Simulation summary

Lu₂Te₃ in No. 11; r2SCAN; volumetric mass density: 7.209 g cm⁻³; average nearest-neighbor distance: 2.968 angstrom; lattice parameter a: 7.477 angstrom; unit cell dimension b: 4.290 angstrom; c-axis length: 10.78 angstrom; β (conventional cell): 102.5 degrees [measured: Lu2Te3 (Fddd): density = 7.8 g/cm³]
IrNi₇ in No. 225; PBEsol; E_f: 0.02 eV atom⁻¹
ZnHfN₂ in No. 156, external pressure of 20 GPa; GW (G0W0 from r²SCAN); theoretical band gap E_g: 3.32 eV
Pb₄CoCuAg₂N₂ in No. 139; r2SCAN (remark: without LO-TO splitting); highest-frequency Γ mode without LO–TO splitting: 943 cm^-1
Ni₃SnN in No. 221; SevenNet-l3i5 (machine-learned potential); volume per atom: 11.9 Å^3/atom
CaTlSeI in R3m; rVV10; theoretical band gap E_g: 2.01 eV
CdZn₃O₄ in No. 115; MACE-MPA-0 (machine-learned potential); bulk modulus K: 115 GPa
Na₄ZnAsP in No. 160; HSE06; theoretical band gap E_g: 1.34 eV